Calculated properties

According to PBEsol on r²SCAN+rVV10 geometries, a free-standing Hf$_{0.5}$Zr$_{0.5}$O$_{2}$ slab (parent phase: polar orthorhombic Pca21, orientation: (011), cation layers: 8) (P$_{s}$ along c, interleaved Hf and Zr atomic layers, H⁺(ads) on the negative surface and OH⁻(ads) on the positive, 1 each per 37 Å² cell) (remark: not checked against measurements; the bare film is only metastable) has an energy of reaction of the pristine film with H$_{2}$O, per charge pair formed on its faces (negative if exothermic) of -2.638 eV.